Calculated properties

| formula | space group | case | method | remark | result |
|---|---|---|---|---|---|
| substitutional Mg on the Al site with a paired N vacancy at the 180° domain boundary on the (10-10) plane in wurtzite AlN | - | IDB* zigzag boundary, defect charge q = +2, at (0.333, 0.667, 0) and (-0.333, 0.333, 0) in units of the non-polar parent's lattice vectors, sheet density of one defect per 93 Å², wall translated with a flat profile | r2SCAN on r2SCAN+rVV10 geometries | not checked against measurements | energy barrier for moving the defect-free domain wall over the same wall area 3.110 eV |
| unsupported 5-cation-layer Hf0.5Zr0.5O2 (111) slab cleaved from the monoclinic P21/c phase | - | Hf and Zr ordered on alternate planes, bare 2×1 slab | r2SCAN+rVV10 | not checked against measurements; the k-mesh can miss a band edge | electron affinity measured from the bulk EC to the mean of the two surface vacuum levels 3.00 eV |
| reaction Ru(dmbd)* → Ru(CH3C(CH2)C(CH2)CH2)* + H* on Al-terminated RuAl(100) | - | dmbd: 2,3-dimethylbutadiene | rev-vdW-DF2 | this method missed its lab check; the barrier may be too low, as DFT didn't follow the whole path | transition-state energy relative to the adsorbed reactant 0.88 eV |
| Pca2_1 HfO2(001) ferroelectric capacitor with Si-terminated NiSi2(001) electrodes under short-circuit boundary conditions | - | 8 cation layers, fluorite (C1) NiSi2 pseudomorphic to the film, single ferroelectric domain, abrupt junctions, P relative to centrosymmetric cubic fluorite | PBEsol on r2SCAN+rVV10 geometries | not checked against measurements; the electrode is strained by up to 6.7%; an electrode reconstructed | out-of-plane electric field E_film (negative if opposed to the polarization P) -1.0 MV/cm |
| monoclinic GaInO4Zn | P2/m, monoclinic | Pt(Ga) defect, cation-ordered structure, total magnetic moment 1 μB for q = 0 and 0 μB for q = -1 | DFT-HSE06 | such energies were too low in their lab check | vertical optical ionization energy, electron to the conduction band, initial charge state -1 1.82 eV; Eem for hole capture at q = -1 (vertical, if radiative) 1.20 eV |
| L10 CdPt | - | - | r2SCAN with spin–orbit coupling + Boltzmann transport | the same calculation in r2SCAN missed its lab check | ρph along the a axis at 373 K 6.47 μΩ cm; c-axis phonon-limited resistivity at 373 K 3.97 μΩ cm; phonon-limited electrical resistivity at 373 K, averaged over directions 5.35 μΩ cm |
| reaction Al(N(CH3)2)2(dmap)* → Al(N(CH3)2)2* + dmap* on Al/Ni-terminated NiAl(110) | - | dmap: 1-dimethylamino-2-propoxide | harmonic transition-state theory on rev-vdW-DF2 | this method missed its lab check on barriers | log10 of the forward rate constant in s⁻¹ at 200 °C 1.4; log10 of the forward rate constant in s⁻¹ at 300 °C 3.6; log10 of the forward rate constant in s⁻¹ at 400 °C 5.1; log10 kb (s⁻¹ per site, unit coverages) at 300 °C 6.5; log10 of the reactive uptake coefficient per gas-surface collision at T = 300 °C 0.0 |
| amorphous multicomponent oxide with In, Ga and Zn cations in a mole ratio of 3:1:2 | - | In atom (bonded to 6 O; 3.82 Å from the defect) at an O vacancy holding two H (charge 0; as two H on metals; the missing O was bonded to 2 In, 1 Ga and 1 Zn; nearest metals In at 2.1 Å, In at 2.1 Å, Ga at 2.3 Å, Zn at 2.8 Å and Ga at 3.3 Å) | HSE06 on r2SCAN geometries | such values missed their lab check, which had only other elements; a learned potential made the glass; includes a lasting rearrangement of the glass | ¹¹⁵In nuclear quadrupole coupling constant (C_Q) -296 MHz |
| dissociative ionization of gaseous PbCl by electron impact to give Pb + Cl⁺ + 2 e⁻ | - | - | CCSD(T)//ωB97X-D3(BJ) | not checked against measurements; an atom's spin-orbit lowering may be too small | thermochemical onset at 0 K 16.13 eV |
| aqueous cleavage of the B-O bond of B(OH)2-OH by H2O2 (keeping its O-O bond) | - | 3 extra explicit H2O, [etchant] = 1 M, associative pathway | ωB97M-V/SMD//B3LYP-D4 | this method missed its lab check | complexation free energy at 25 °C (reactant complex minus separated reactants) 24.8 kJ mol⁻¹; Gibbs free energy of the first intermediate (adduct) relative to the separated reactants at 25 °C 62.0 kJ mol⁻¹; ΔG of the second intermediate vs. separated reactants (adduct, 25 °C) 47.0 kJ mol⁻¹; Gibbs free energy of TS3 (B-O bond cleavage) relative to the separated reactants at 25 °C 52.7 kJ mol⁻¹; Gibbs free energy of the product complex relative to the separated reactants at 25 °C 29.2 kJ mol⁻¹ |
| gas-phase dissociative ionization e⁻ + GaH3(PMe3) → GaH2(PMe3)⁺ + H + 2 e⁻ | - | - | CCSD(T)//ωB97X-D3(BJ) | not checked against measurements | thermochemical onset at 0 K 8.73 eV |
| an O vacancy in amorphous In-Ga-Zn oxide (In:Ga:Zn = 4:1:1) | - | - | DD-PBE0 | a learned potential made the glass; not checked against measurements | standard deviation over sites of the lowest single-hop vacancy migration barrier, charge +2 0.24 eV |
| 1T-HfS2 | - | Ge(Hf) defect | r2SCAN+rVV10 with HSE06 band edges | - | lower limit of the stable charge states -2 e |
| an isolated pair of neutral Sc and Ir atoms | - | lowest electronic state found, head-on collision, by centre-of-mass energy | scalar-relativistic Hartree-Fock | not checked against measurements | classical turning point at 300 eV 0.849 Å; classical turning point at 1000 eV 0.629 Å; classical turning point at 3000 eV 0.4476 Å |
| orthorhombic (Pca2_1) ZrO2(001) ferroelectric capacitor with Hf-terminated HfN(111) electrodes at zero bias | - | 8 cation monolayers, rocksalt HfN epitaxially strained to the ferroelectric, atomically sharp interfaces, monodomain, P referenced to the Fm-3m fluorite phase | r2SCAN+rVV10 | not checked against measurements; a band edge is near the Fermi level in r2SCAN+rVV10, so carriers may spill into the film | out-of-plane polarisation at the film centre normalised to the bulk value 80 % |
| α-Al2O3 | - | Pd(Al) defect, M_tot = 1 μ_B at q = -2, M_tot = 0 μ_B at q = -3 | DFT-r2SCAN | such values missed their lab check | 0 K emission peak width (FWHM) for capture of a VBM hole by the -3 charge state 0.56 eV |
| one F atom replacing one O atom in a-Ga2O3 | - | mean across sites, EF at CBM, reservoirs ½F2 and ½O2 | HISS | a learned potential made the glass; not checked against measurements | E_form, charge state +1 0.91 eV; E_form, charge state -1 0.16 eV |
| pristine copper (111) substrate | - | C atom (in C8H8O2Ru; bonded to H, 2 C and Ru; one of 4 alike) of reacted tricarbonyl(1,3-cyclohexadiene)ruthenium (split into C8H8O2Ru (on Cu) and CO (on Cu)), coverage = 1.14/nm2 | PBEsol ΔSCF on r2SCAN+rVV10 geometries | not checked against measurements; other products may be lower | core-level C 1s binding-energy shift (relative to C bonded to H, 2 C and Ru in gaseous Ru(chd)(CO)3, 1.43, 1.51 and 2.22 Å from its heavy neighbours, after adding the adsorbate-free surface's work function) -1.34 eV |
| isolated neutral O–Tc atom pair | - | lowest state found, classical two-body scattering using the repulsive portion of V(R), COM collision energy | scalar-relativistic MP2 | not checked against measurements | σMT(E = 100 eV) 2.44 Å²; σMT(E = 300 eV) 1.55 Å²; σMT(E = 1000 eV) 0.802 Å² |
| 4H-SiC(0001) slab with the remaining surface sites capped by H atoms | - | reaction Br* + H* → HBr(g) (recombinative desorption) at two neighbouring top atoms (Si-Br and Si-H), A_cell = 0.98 nm² | r2SCAN+rVV10 | its k-points omit Γ, so the gap may be too wide | E_HOMO (slab, vs. vacuum, before reaction) -6.31 eV; energy of the slab's lowest unoccupied state relative to the vacuum level before reaction -3.16 eV; highest occupied level of the slab relative to the vacuum level after the reaction and removal of any gaseous product -5.28 eV; vacuum-referenced LUMO level of the slab after the step and desorption of any gaseous product -3.63 eV |
| reaction 0.7234 W(s) + O2(g) → 0.04255 W17O47(s) | - | - | optB88-vdW//rev-vdW-DF2 | not checked against measurements | reaction energy without zero-point or thermal corrections -6.47 eV; reaction Gibbs energy at 200 °C with all gaseous species at partial pressures of 1 bar -5.56 eV; reaction Gibbs energy at 300 °C with all gaseous species at partial pressures of 1 bar -5.38 eV; reaction Gibbs energy at 400 °C with all gaseous species at partial pressures of 1 bar -5.20 eV |
| In2O3 in the amorphous state | - | In atom (bonded to 5 O and 1 H; to 6 O without the defect; 2.34 Å from the defect) at an O vacancy holding two H (charge +2; as one H on metal and a hydroxyl; the missing O was bonded to 4 In; nearest metals In at 1.9 Å, In at 2.2 Å, In at 2.3 Å, In at 2.5 Å and In at 3.7 Å) | DFT-r2SCAN | not checked against measurements; a learned potential made the glass; without the cell's charged background, about 0.2 eV higher per unit of positive charge; with the core hole its sign may differ | In 1s binding energy shift without final-state effects, relative to the In average in the defect-free film 0.20 eV; In 1s binding energy shift in the initial-state approximation, relative to the same atom without the defect 0.46 eV |
| the aqueous cleavage of the Si-Si bond of SiH(SiH3)2-SiH3 (a cluster model of silicon) by H2F3⁻ | - | 3 further explicit waters, etchant at 1 mol/L, associative path | ωB97M-V/SMD//B3LYP-D4 | this method missed its lab check | gas-phase electronic energy term in the Gibbs free energy barrier ΔG‡ at 25 °C 25.3 kJ mol⁻¹; continuum solvation term of the activation Gibbs energy ΔG‡ at 25 °C 36.1 kJ mol⁻¹; ZPE part of the Gibbs barrier (25 °C) -3.8 kJ mol⁻¹; finite-temperature enthalpy correction to the Gibbs free energy barrier (without ZPVE) at 25 °C 1.0 kJ mol⁻¹; entropic contribution (−TΔS‡) to the Gibbs free energy of activation at 25 °C 52.6 kJ mol⁻¹ |
| reaction dmbd* → CH3C(CH)C(CH2)CH3* + H* on Ru/Si-terminated CsCl-type RuSi(110) | - | dmbd: 2,3-dimethylbutadiene | harmonic transition-state theory on rev-vdW-DF2 | this method missed its lab check on barriers | log10 of the forward rate constant in s⁻¹ at 200 °C 1.5; log10 of the forward rate constant in s⁻¹ at 300 °C 3.5; log10 of the forward rate constant in s⁻¹ at 400 °C 4.9; log10 kb (s⁻¹ per site, unit coverages) at 300 °C 5.9; log10 of the reactive uptake coefficient per gas-surface collision at T = 300 °C -2.5 |
| polar o-phase (Pca21) ZrO2 (001) film with 12 layers of metal ions and vacuum on both sides | - | P along c, 1 F⁻ adsorbed on the P+ surface and 1 F substituting for O on the P− surface per 27 Å² | LDA on r2SCAN+rVV10 geometries | not checked against measurements; rough, as the bare film leaves this phase | energy change ΔE on adding charges to the faces of the bare film by uptake of HF and loss of H2O (per pair, negative when favoured) -1.768 eV |
| wurtzite ZnO | P63mc | Ce on Zn's site | DFT-HSE06 | not checked against measurements | ZPL energy for hole capture by the +1 charge state 1.38 eV; dFC (hole capture, initial charge state +1) 0.98 eV; average phonon energy ⟨ħω⟩ for hole trapping at a defect of charge +1 66 meV; HR factor S, lower limit (h⁺ capture, charge state +1) 15.0; classical energy barrier for hole capture by multiphonon emission at charge +1 0.04 eV |
| gaseous PtCl2(CO)2 | - | 10 Pa in 100 Pa of N2 | unimolecular rate theory on PBE0-D3(BJ) | the same calculation in ωB97M-V missed its lab check on main-group rates | common logarithm of the upper bound to the total one-step unimolecular thermal decomposition rate in s⁻¹ at 100 °C -7.8; common logarithm of the upper bound to the total one-step unimolecular thermal decomposition rate in s⁻¹ at 200 °C -3.2; common logarithm of the upper bound to the total one-step unimolecular thermal decomposition rate in s⁻¹ at 300 °C -0.3; common logarithm of the upper bound to the total one-step unimolecular thermal decomposition rate in s⁻¹ at 400 °C 1.5; conservative (lower-bound) decomposition temperature, total one-step unimolecular rate of 0.01 s⁻¹ 235 °C |
| amorphous multicomponent oxide with In, Ga and Zn cations in a mole ratio of 5:1:6 | - | O atom (bonded to 1 In and 3 Zn; 1.61 Å from the defect) at interstitial H (charge -1; as a hydroxyl; nearest metals In at 2.2 Å, Zn at 2.4 Å, Zn at 2.5 Å, In at 2.5 Å and In at 2.9 Å) | DFT-r2SCAN | such values missed their lab check; a learned potential made the glass; metals trap two of the electrons, and in HSE06 such forms are almost never as stable as charge +1; includes a lasting rearrangement of the glass | ¹⁷O quadrupolar coupling constant C_Q -0.70 MHz; asymmetry ηQ of the quadrupole coupling tensor 0.41 |
| interstitial H near the interface of amorphous ZrO2 on amorphous SiO2 | - | 4.6 Å into the amorphous ZrO2 from interface 1, bonded to 1 O at charge +1, bonded to 3 Zr at charge -1 | DFT-HSE06 | one site in one model; its depth differs with its charge | total spin magnetic moment (q = -1) 0.00 Bohr magnetons; nearest-neighbour distance of the H atom (H–Zr), q = -1 1.976 Å; IAO partial charge on H (charge state -1) -0.26 e |
| AsIn | - | Si(As) defect, 1E20 defects/cc, defect charge -1, free-carrier scattering off | r2SCAN + T-matrix and Boltzmann transport | this method missed its lab check on dopants that give free carriers; the defect's scattering is probably a little low; the host's gap nearly or wholly closes in this functional | mean defect scattering rate of 0.5 THz phonons 0.015 ns⁻¹; mean defect scattering rate of 1 THz phonons 0.42 ns⁻¹; mean defect scattering rate of 1.5 THz phonons 14 ns⁻¹; mean defect scattering rate of 2 THz phonons 11 ns⁻¹ |
| Si(100)-2×1 fully covered by H–Si–Si–NH2 dimers with the same orientation along the row | - | reaction Si-H* + aniline → Si-NHPh* + H2, in-plane cell area 1.18 nm² | HSE06-D3(BJ)//r2SCAN+rVV10 | r2SCAN+rVV10 missed its lab check on barriers | barrier height measured from the adsorbed state 1.98 eV; transition-state energy relative to the separated reactants 1.24 eV |
| gas-phase reaction Si(CH3)3(OCH(CH2N(CH3)2)(CH3)) → Si(CH3)3(OCH(CH2NCH3)(CH3)) + CH3 | - | - | PBE0-D3(BJ) | not checked against measurements | 298 K enthalpy of reaction 311.3 kJ mol⁻¹; entropy of reaction at 298 K and 1 bar 187 J/(mol K) |